DFT results

(112̄0)-oriented TaVB₄ surface (P6/mmm), thickness t = 4.6 Å / optB88-vdW / WF 5.51 eV
Ca2Au2AsSb (P3m1) / OFR2 / electronic DOS in a window of about ±0.4 eV centered on the Fermi energy 0.093 states/eV per atom
YSi2 (P6/mmm), Sc substituting for Y, 1 in 8 / MS-B86bl / electronic DOS in a window of about ±0.4 eV centered on the Fermi energy 0.522 states/eV per atom
ordered TiS₀.₅Te₁.₅ (Pm), substitutional antimony impurity at the tellurium site (site 2 of 3), on 1 of 12 sublattice sites / r2SCAN+D3(BJ) / ΔE_sub 1.21 eV